DFT results

HSE06 on r²SCAN geometries predicts that an O atom (bonded to 3 In; 2.76 Å from the defect) at interstitial H (charge +1; as a hydroxyl; nearest metals In at 2.4 Å, In at 2.4 Å, In at 2.8 Å, In at 2.9 Å and In at 2.9 Å) in amorphous indium-gallium oxide (3:1 In:Ga) (remark: such values missed their lab check; a learned potential made the glass) has a ¹⁷O quadrupolar coupling constant C_Q of 3.46 MHz.